Computed values

At the r²SCAN level, TaNb2N3 (Pmn21) (+1.6% biaxial strain in the (001) plane, other dimensions held) shows a calculated band gap of 0.00 eV.
According to GGA-PBEsol, Au2CdSiSe4 (#82) has a ρ of 7.118 g/cm³, a ⟨dNN⟩ of 2.426 angstrom, an a of 5.861 angstrom, a unit-cell edge length c of 11.55 angstrom and a mean Au-site bond distance (CN = 4) of 2.581 angstrom.